[r²SCAN] Si7Se12S2 (I-4, #82): modulus of elasticity in shear = 3 GPa, Young's modulus E = 7 GPa
[r²SCAN+rVV10] Ge3Te4 (R-3m, #166): calculated E_g = 0.00 eV
[rev-vdW-DF2] HfSe2 (R-3m, #166): magnetic moment per atom = 0.00 μB per atom
[Boltzmann equation in PET-MAD, on a structure that the potential relaxed and DFT didn't] ZnCdK2P2 (Pmma, #51), temperature: 300: average κ_L at 300 K (MLIP, BTE) = 3.54 W m⁻¹ K⁻¹, maximum directional lattice thermal conductivity κ_lat at T = 300 K (BTE with MLIP force constants) = 4.84 W m⁻¹ K⁻¹, lowest directional lattice thermal conductivity at 300 K from the Boltzmann transport equation with a machine-learning interatomic potential = 1.59 W m⁻¹ K⁻¹, MLIP-based Boltzmann-transport lattice thermal conductivity anisotropy (highest/lowest direction) at 300 K = 3.04, average lattice thermal conductivity without isotope scattering at 300 K from the Boltzmann transport equation with a machine-learned interatomic potential = 3.66 W m⁻¹ K⁻¹, average phonon linewidth as a percentage of frequency at 300 K from a BTE calculation with a machine learning potential (MLP) = 1.12 %
[r²SCAN] Nb2Ti6CN7 (R-3m, #166): heat of formation = -1.67 eV atom⁻¹
[HSE06 with spin-orbit coupling] Te3Se3 (R3, #146): difference between the direct and fundamental band gaps (HSE06+SOC) = 0.19 eV, spin–orbit lowering of the HSE06 gap E_g = 0.15 eV
[HSE] TiO2 (C2/m, #12): calculated E_g^dir = 4.35 eV; vs expt.: TiO2 (anatase, I41/amd): smallest direct gap 3.5 eV
[GGA-PBEsol] V3C2H (01-15) surface (R-3m, #166): surface energy γ = 1.61 J/m²